Calculated properties

When [NbO(C2HO4)(C2O4)(H2O)2]⁰(aq) (distorted pentagonal bipyramidal, singlet, ligand bound by 4 carboxyl O, protonated at carboxyl O; ligand, in any protonation state: oxalate) is calculated with ωB97M-V/SMD//B3LYP-D4 with no outer waters, the highest occupied MO energy is -10.376 eV, the LUMO energy level (E_LUMO, potentially a diffuse state) is -0.189 eV, the solvation energy ΔE_solv in implicit solvent is -226.1 kJ/mol and the dipole moment μ is 21.35 D.
When Pca2₁ Hf0.75Zr0.25O2 with 6.25% Gd on cation sites, compensated by vacancies on 1.56% of O sites (zero external stress, one Hf23Zr7Gd2O63 SQS supercell, one domain, index 1 for the long axis and 3 for the polar axis, pointing along P relative to fluorite) is calculated with r2SCAN+rVV10 (remark: not checked against measurements), the d33 piezoelectric coefficient is -2.5 pm/V, the d31 piezoelectric coefficient is -1.9 pm/V, the d32 piezoelectric coefficient is -2.4 pm/V, the d15 piezoelectric coefficient is -2.3 pm/V, the d24 piezoelectric coefficient is 7.1 pm/V and the piezoelectric strain coefficient d33,f of a laterally clamped film, along c is -3.89 pm/V.
We ran PBEsol on rescaled r2SCAN geometries on a freestanding (001) thin film (t = 1.91 nm) of rhodium monosilicide in Pnma, orthorhombic (24-atomic-layer slab, Si-terminated on both sides, unrelaxed spacing of 0.93 Å to the subsurface Rh layer) (remark: this method missed its lab check on elements' work functions) and found that its electron work function is 4.76 eV.
We ran HSE06 hybrid DFT on substitutional In on an Hf site near the amorphous HfO2/amorphous InGaZn4O7 interface (distance to interface 2 = 6.0 Å, in a-HfO2, O coordination number 6) (remark: one site in one model) and found that its net spin moment of the cell at charge -1 is 0.00 Bohr magnetons, its In–O bond length, the shortest bond of the In atom, in charge state -1 is 2.025 Å and its IAO atomic charge of In for the defect in charge state -1 is 1.17 e.
We ran r2SCAN meta-GGA on the germanium–silicon complex (Ge_La–Si_La) in hexagonal lanthanum sesquioxide in P-3m1, trigonal (charge 0, C1 but nearly Cs symmetry, local vibrational mode: the 4th highest of 4 found about its light atoms) (remark: its lab check passed, but had no case like this) and found that its harmonic wavenumber is 774 cm⁻¹ and its harmonic frequency with the defect's ²⁸Si replaced by ³⁰Si is 768 cm⁻¹.
When the indium–titanium complex (In_Ga–Ti_Ga) in β-gallium sesquioxide in C2/m, monoclinic (charge +1, on the Ga site with 6 O at 1.94 to 2.07 Å, atom: In with 6 O at 2.06 to 2.22 Å, part of the defect) is calculated with r2SCAN ΔSCF (remark: such values missed their lab check, which had only other elements), the ΔEB(In 3d) relative to In_Ga (q = 0) is 0.51 eV, the initial-state In 3d binding-energy shift with respect to the In_Ga defect with charge 0 is 0.54 eV and the final-state screening term in ΔEB(In 3d) relative to In_Ga(q = 0) is -0.03 eV.
When Pd substituting for W in amorphous Ni55W45 (avg. over sites) is calculated with RPBE on r2SCAN geometries (remark: the same calculation in r2SCAN missed its lab check; a learned potential made the glass; only 1 site gave a value; sites were chosen for an easy hop of the host's atom), the ΔEa vs W self-diffusion, vacancy hop (barrier difference − binding) is -0.71 eV.
We ran detailed balance with unit sticking on rev-vdW-DF2 on CH3 adsorbed on the Al-terminated NiAl(100) surface (remark: this method missed its lab check on binding energies) and found that its log10 of the desorption rate constant in s⁻¹ at 200 °C is -12.1, its log10 of the desorption rate constant in s⁻¹ at 300 °C is -7.3 and its log10 of the desorption rate constant in s⁻¹ at 400 °C is -4.0.
We ran DD-PBE0 on HSE06 geometries on the indium–sulfur complex (In_Si–S_Si) in elemental silicon-I (charge 0, spin 1/2, about C3v symmetry, nucleus: In with 3 Si at 2.52 Å and 1 S at 2.69 Å, part of the defect, 3.99 Å from the atom with the most spin) (remark: probably depends on the cell's size) and found that its ∫(ρ↑ − ρ↓) dV over the atom's Voronoi cell is 0.018 electrons.
We ran PBEsol on r2SCAN+rVV10 geometries on a shorted capacitor of wurtzite Al0.67Sc0.33N (0001) between Mo(110) electrodes (8 cation planes thick, ordered alloy with zigzag chains of the rarer cation, bcc Mo strained to fit the film, abrupt single-domain model, with Sc in place of all the outermost cations at its top interface, polarized away from the top interface) (remark: not checked against measurements; carriers spilled into the film in r2SCAN+rVV10, so barriers and fields reflect a pinned band edge, not the interface) and found that its electric field in the film perpendicular to the interfaces (positive in the polarisation direction) is 10.3 MV/cm.
We ran rev-vdW-DF2//r2SCAN+rVV10 on CF2 adsorbed on α-cristobalite SiO2(101) with 4.9 Si-H per nm² (coverage 0.61 per nm², reacted: CHF2 (with H from the surface, on Si)) (remark: not checked against measurements; other products may be lower) and found that its reactive chemisorption energy, gas-phase reference (negative = exothermic) is -2.56 eV.
When N trapped at a vacancy of C in Ti2AlC in P63/mmc (N next to 6 Ti) is calculated with PBEsol on rescaled r2SCAN geometries (remark: not checked against measurements), the vacancy trapping energy of interstitial nitrogen neglecting zero-point energy (positive when trapping is favorable) is 4.07 eV and the zero-point-corrected vacancy binding energy E_bind of interstitial N (ZPE from r2SCAN, positive when binding is favorable) is 4.06 eV.